First-principles data

| Crystal | Case | Theory | Remark | Result |
|---|---|---|---|---|
| clean (0001) surface of ruthenium | bis(ethylcyclopentadienyl)ruthenium adsorbed on a full inhibitor layer of diethyl sulfide (bound by Et2S → C2H5S* + C2H5*; 2.5 per nm²), less one molecule per cell,, 1.57 nm² surface unit cell | transition-state theory on r2SCAN+rVV10 | not checked against measurements; the inhibitors move aside, over an unknown barrier; with estimated vibrations | E_a(molecular desorption, 250 °C) in the Arrhenius rate law 1.27 eV; log10 of the prefactor of molecular desorption in s⁻¹ at 250 °C 18.5; log10[k_des,mol (s⁻¹)] at 150 °C 3.4; log10[k_des,mol (s⁻¹)] at 250 °C 6.3; log10[k_des,mol (s⁻¹)] at 350 °C 8.2 |
| amorphous SiO2 with 4.1 OH per nm² | bis(ethylcyclopentadienyl)ruthenium adsorbed on a full inhibitor layer of trimethoxy(propyl)silane (bound by Si(nPr)(OMe)3 + H* → SiC5H13O2* + CH4O; 2.8 per nm²), 1.45 nm² cell | transition-state theory on ωB97M-V//r2SCAN+rVV10 | not checked against measurements; one patch of a glass that a learned potential made; the slab has a lower form; with estimated vibrations | E_a(molecular desorption, 250 °C) in the Arrhenius rate law 0.62 eV; log10[k_des,mol (s⁻¹)] at 150 °C 10.8; log10[k_des,mol (s⁻¹)] at 250 °C 12.3 |